DFT results

compound & system & functional & remark & E(pre-reaction complex) − E(surface) − E(gas-phase reactant) [eV] \\
\hline
(101)-oriented alpha-cristobalite SiO₂ with a silanol number of 4.9 OH/nm2 (all single silanols) & reaction O-GaMe2* + Me2NNH2 → O-GaMe(NHNMe2)* + CH4 (co-reactant's ligand exchange; following O-H* + GaMe3 → O-GaMe2* + CH4; the grafted Ga is bonded to one O and one OH of the surface), A_cell = 1.63 nm² & HSE06-D3(BJ)//r2SCAN+rVV10 & not checked against measurements; includes a rearrangement of the surface & -1.31 \\